Q: What does PET-OMAD-S (machine-learned potential) give for tetragonal IrRh6Cd (space group P4/mmm) (in the IrRh6Zn lattice)?
A: The single-crystal elastic constant C44 is 180.5 GPa, the Hill-averaged Poisson ratio is 0.285, the longitudinal wave velocity of the polycrystalline aggregate is 6.056 km s⁻¹, the transverse acoustic velocity vT in polycrystalline form is 3.324 km s⁻¹ and the θD from elastic constants is 462.9 K.

Task: estimate the MACE-MPA-0 (machine-learned potential) result for trigonal Sr2In6Si (space group P-3m1).
Answer: single-crystal elastic constant C44 11.82 GPa, Hill-averaged Poisson ratio 0.371, longitudinal wave velocity of the polycrystalline aggregate 2.854 km s⁻¹, transverse acoustic velocity vT in polycrystalline form 1.292 km s⁻¹ and θD from elastic constants 143.4 K